DFT results

DFT-r2SCAN predicts that a Lu dopant on a Te site (Lu_Te) in beta-tellurium trioxide (12.5% Lu doping) has a lattice constant a of 4.970 Å, a lattice constant c of 13.39 Å, a mean distance from the doped site to its 6 nearest neighbours of 2.132 Å and a change in volume per atom of 3.474 %.

DFT-r2SCAN gives an I dopant on a Br site (I_Br) in rock-salt rubidium bromide (sublattice concentration 1/16) a lattice constant a of 6.961 Å, a mean distance from the doped site to its 6 nearest neighbours of 3.578 Å and a change in volume per atom of 1.420 %.